Calculations on a Ga atom (bonded to 4 O; 3.53 Å from the defect) at interstitial H (charge +1; as a hydroxyl; nearest metals Ga at 2.5 Å, Ga at 2.6 Å, Ga at 3.1 Å, Ga at 3.4 Å and Ga at 3.5 Å) in gallium zinc oxide (amorphous, 5 Ga per 1 Zn) with LAK on r2SCAN geometries (remark: such values missed their lab check; a learned potential made the glass) yield a ⁷¹Ga quadrupole coupling C_Q (eQV_zz/h) of -17.3 MHz.
Calculations on a Ga atom (neighbours O at 1.86, 1.93, 2.05 and 2.11 Å; H at 1.56 Å; nearest metal Ga at 3.02 Å; 1.56 Å from the defect) at an O vacancy holding one H (charge -1; as H on metal; the missing O was bonded to 1 In and 2 Ga; nearest metals Ga at 1.6 Å, In at 1.7 Å, Ga at 2.1 Å, Ga at 3.2 Å and Ga at 3.8 Å) in indium gallium oxide (amorphous, 1 In per 2 Ga) with DFT (r2SCAN) (remark: such values missed their lab check; a learned potential made the glass; metals trap two of the electrons, and in HSE06 such forms are almost never as stable as charge +1) yield a ⁷¹Ga quadrupole coupling C_Q (eQV_zz/h) of -33.1 MHz and a η (EFG) of 0.14.